RPBE//rev-vdW-DF2 gives the elementary step RuOF4* → RuOF3* + F* on CH3-covered Ru(0001) with 5.9 preadsorbed CH3 per nm² (slab cell with a surface area of 1.02 nm²) (remark: the saddle has no imaginary mode on a rigid slab) an activation barrier relative to the adsorbed reactant of 0.40 eV and a transition-state energy relative to that on the clean surface, both referenced to the gas phase of 0.93 eV.

r2SCAN ΔSCF gives a Ti atom (bonded to 1 H at 2.03 Å, 2 C at 2.10 to 2.11 Å and 2 Al at 2.80 to 2.96 Å; bonded to the added H; 4.1 Å into the electrode from the electrode's other outer plane) at interstitial H (4.1 Å into the electrode from the electrode's outer plane) in a stack of Ti3AlC(001)/monoclinic HfO2(001)/Ti3AlC(001) (remark: atoms' shifts narrowly missed their lab check; one small model of the interface; the stack's own moments are left out) a defect-induced shift in the Ti 2p binding energy of the same atom of -0.03 eV.